First-principles data

Calculations on MgFeGaO₄ (space group #74) with r²SCAN+U yield an EFG Vzz (Mg) of 0.092 ×10²¹ V/m², an asymmetry parameter of the electric field gradient at Mg of 0.08, a size of the Mg NMR quadrupolar coupling CQ of 0.444 MHz, a highest nuclear quadrupole resonance frequency of magnesium of 0.133 MHz, an EFG Vzz (Fe) of -2.30 ×10²¹ V/m² and an asymmetry parameter of the electric field gradient at Fe of 0.61.

With DFT (r2SCAN), we obtain for Fe2Pd5Au2 (space group C2/m) an EFG Vzz (Fe) of 0.79 ×10²¹ V/m² and an asymmetry parameter of the electric field gradient at Fe of 0.44.

Calculations on La₂NiGa₃ (space group #69) with DFT (r2SCAN) yield an EFG Vzz (Ni) of 5.85 ×10²¹ V/m², an asymmetry parameter of the electric field gradient at Ni of 0.06, a size of the Ni NMR quadrupolar coupling CQ of 22.9 MHz and a highest nuclear quadrupole resonance frequency of nickel of 11.5 MHz.

Calculations on Hf₃RuN (space group #63) with DFT (r2SCAN) yield an EFG Vzz (Ru) of 7.74 ×10²¹ V/m², an asymmetry parameter of the electric field gradient at Ru of 0.69, a size of the Ru NMR quadrupolar coupling CQ of 86.1 MHz, a highest nuclear quadrupole resonance frequency of ruthenium of 24.0 MHz, an EFG Vzz (N) of 0.75 ×10²¹ V/m² and an asymmetry parameter of the electric field gradient at N of 0.65.

Calculations on Sc₄PdAu₂Zn (space group #166) with DFT (r2SCAN) yield an EFG Vzz (Pd) of 0.43 ×10²¹ V/m², an asymmetry parameter of the electric field gradient at Pd of 0.00, a size of the Pd NMR quadrupolar coupling CQ of 6.90 MHz, a highest nuclear quadrupole resonance frequency of palladium of 2.07 MHz, an EFG Vzz (Zn) of -1.09 ×10²¹ V/m² and an asymmetry parameter of the electric field gradient at Zn of 0.00.

Calculations on Rb₂PbSb₂ (space group #12) with r²SCAN+rVV10 yield an EFG Vzz (Pb) of 14.8 ×10²¹ V/m² and an asymmetry parameter of the electric field gradient at Pb of 0.78.

Calculations on usovite-type Ba₂CaCoFe₂F₁₄ with r²SCAN+U yield an EFG Vzz (Ba) of 5.66 ×10²¹ V/m², an asymmetry parameter of the electric field gradient at Ba of 0.53, a size of the Ba NMR quadrupolar coupling CQ of 32.3 MHz, a highest nuclear quadrupole resonance frequency of barium of 16.9 MHz, an EFG Vzz (Ca) of -3.08 ×10²¹ V/m² and an asymmetry parameter of the electric field gradient at Ca of 0.95.

Calculations on Sc₆CAs₂ (space group #14) with DFT (r2SCAN) yield an EFG Vzz (C) of -0.49 ×10²¹ V/m², an asymmetry parameter of the electric field gradient at C of 0.82, an EFG Vzz (As) of -5.85 ×10²¹ V/m², an asymmetry parameter of the electric field gradient at As of 0.27, a size of the As NMR quadrupolar coupling CQ of 44.0 MHz and a highest nuclear quadrupole resonance frequency of arsenic of 22.3 MHz.

Calculations on SrAl₄Se₇ (space group #31) with r²SCAN+rVV10 yield an EFG Vzz (Sr) of -2.74 ×10²¹ V/m², an asymmetry parameter of the electric field gradient at Sr of 0.11, a size of the Sr NMR quadrupolar coupling CQ of 20.2 MHz and a highest nuclear quadrupole resonance frequency of strontium of 3.37 MHz.

With DFT (r2SCAN), we obtain for Sr₂AuZn₃Sn₄ (space group #115) an EFG Vzz (Sr) of 1.14 ×10²¹ V/m², an asymmetry parameter of the electric field gradient at Sr of 0.78, a size of the Sr NMR quadrupolar coupling CQ of 8.38 MHz and a highest nuclear quadrupole resonance frequency of strontium of 1.32 MHz.

With r²SCAN+U+rVV10, we obtain for RbSnVCl₆ (space group #149) an EFG Vzz (V) of 6.92 ×10²¹ V/m², an asymmetry parameter of the electric field gradient at V of 0.00, a size of the V NMR quadrupolar coupling CQ of 8.69 MHz, a highest nuclear quadrupole resonance frequency of vanadium of 1.86 MHz, an EFG Vzz (Cl) of -8.00 ×10²¹ V/m² and an asymmetry parameter of the electric field gradient at Cl of 0.74.

Calculations on SrThN2 (space group R-3m) with DFT (r2SCAN) yield an EFG Vzz (Sr) of -4.82 ×10²¹ V/m², an asymmetry parameter of the electric field gradient at Sr of 0.00, a size of the Sr NMR quadrupolar coupling CQ of 35.6 MHz, a highest nuclear quadrupole resonance frequency of strontium of 5.93 MHz, an EFG Vzz (Th) of 35.1 ×10²¹ V/m² and an asymmetry parameter of the electric field gradient at Th of 0.00.

Calculations on Zr₂TaMn (space group #99) with DFT (r2SCAN) yield an EFG Vzz (Ta) of 11.6 ×10²¹ V/m², an asymmetry parameter of the electric field gradient at Ta of 0.00, a size of the Ta NMR quadrupolar coupling CQ of 889 MHz, a highest nuclear quadrupole resonance frequency of tantalum of 190 MHz and an EFG Vzz (Mn) of 0.01 ×10²¹ V/m².

With DFT (r2SCAN), we obtain for Li₂LaGdF₈ (space group #82) an EFG Vzz (La) of -8.61 ×10²¹ V/m², an asymmetry parameter of the electric field gradient at La of 0.00, a size of the La NMR quadrupolar coupling CQ of 42.9 MHz, a highest nuclear quadrupole resonance frequency of lanthanum of 9.19 MHz, an EFG Vzz (Gd) of -5.84 ×10²¹ V/m² and an asymmetry parameter of the electric field gradient at Gd of 0.00.

Calculations on TlCuMnTe₂Se (space group #11) with r²SCAN+rVV10 yield an EFG Vzz (Mn) of 0.54 ×10²¹ V/m², an asymmetry parameter of the electric field gradient at Mn of 0.18, a size of the Mn NMR quadrupolar coupling CQ of 4.32 MHz, a highest nuclear quadrupole resonance frequency of manganese of 1.29 MHz, an EFG Vzz (Se) of -3.04 ×10²¹ V/m² and an asymmetry parameter of the electric field gradient at Se of 0.62.

With DFT (r2SCAN), we obtain for KLiBiF₆ (space group #163) an EFG Vzz (K) of -1.00 ×10²¹ V/m², an asymmetry parameter of the electric field gradient at K of 0.00, a size of the K NMR quadrupolar coupling CQ of 1.46 MHz, a highest nuclear quadrupole resonance frequency of potassium of 0.730 MHz, an EFG Vzz (Li) of -0.042 ×10²¹ V/m² and an asymmetry parameter of the electric field gradient at Li of 0.00.

Calculations on SrAg₂In₅ (space group #71) with DFT (r2SCAN) yield an EFG Vzz (Sr) of 2.68 ×10²¹ V/m², an asymmetry parameter of the electric field gradient at Sr of 0.24, a size of the Sr NMR quadrupolar coupling CQ of 19.8 MHz, a highest nuclear quadrupole resonance frequency of strontium of 3.28 MHz, an EFG Vzz (Ag) of 2.67 ×10²¹ V/m² and an asymmetry parameter of the electric field gradient at Ag of 0.97.

Calculations on Rb2ZnSnSe4 (space group I-42m) with r²SCAN+rVV10 yield an EFG Vzz (Rb) of 5.82 ×10²¹ V/m², an asymmetry parameter of the electric field gradient at Rb of 0.10, a size of the Rb NMR quadrupolar coupling CQ of 18.8 MHz, a highest nuclear quadrupole resonance frequency of rubidium of 9.41 MHz, an EFG Vzz (Zn) of -1.69 ×10²¹ V/m² and an asymmetry parameter of the electric field gradient at Zn of 0.00.

Calculations on Cu₂AlBS₄ (space group #82) with DFT (r2SCAN) yield an EFG Vzz (Al) of -0.65 ×10²¹ V/m², an asymmetry parameter of the electric field gradient at Al of 0.00, a size of the Al NMR quadrupolar coupling CQ of 2.29 MHz, a highest nuclear quadrupole resonance frequency of aluminum of 0.687 MHz, an EFG Vzz (B) of -0.021 ×10²¹ V/m² and an asymmetry parameter of the electric field gradient at B of 0.00.

With DFT (r2SCAN), we obtain for Zn₆InGa₆ (space group #71) an EFG Vzz (In) of 7.08 ×10²¹ V/m², an asymmetry parameter of the electric field gradient at In of 0.15, a size of the In NMR quadrupolar coupling CQ of 132 MHz and a highest nuclear quadrupole resonance frequency of indium of 22.0 MHz.

Calculations on CsAsBrF₃ (space group #2) with DFT (r2SCAN) yield an EFG Vzz (Cs) of -2.06 ×10²¹ V/m², an asymmetry parameter of the electric field gradient at Cs of 0.15, a size of the Cs NMR quadrupolar coupling CQ of 0.171 MHz, a highest nuclear quadrupole resonance frequency of cesium of 0.037 MHz, an EFG Vzz (As) of -23.8 ×10²¹ V/m² and an asymmetry parameter of the electric field gradient at As of 0.09.

With r²SCAN+rVV10, we obtain for Rb2Te (space group P63/mmc) an EFG Vzz (Te) of -1.32 ×10²¹ V/m² and an asymmetry parameter of the electric field gradient at Te of 0.00.

Calculations on Nb₄ZnGaC₂ (space group #187) with DFT (r2SCAN) yield an EFG Vzz (Zn) of -7.93 ×10²¹ V/m², an asymmetry parameter of the electric field gradient at Zn of 0.00, a size of the Zn NMR quadrupolar coupling CQ of 23.4 MHz, a highest nuclear quadrupole resonance frequency of zinc of 7.02 MHz, an EFG Vzz (Ga) of -14.0 ×10²¹ V/m² and an asymmetry parameter of the electric field gradient at Ga of 0.00.

Calculations on AgInSbSe₄ (space group #74) with r²SCAN+rVV10 yield an EFG Vzz (Ag) of 1.76 ×10²¹ V/m², an asymmetry parameter of the electric field gradient at Ag of 0.19, an EFG Vzz (In) of 4.52 ×10²¹ V/m², an asymmetry parameter of the electric field gradient at In of 0.37, a size of the In NMR quadrupolar coupling CQ of 84.4 MHz and a highest nuclear quadrupole resonance frequency of indium of 13.9 MHz.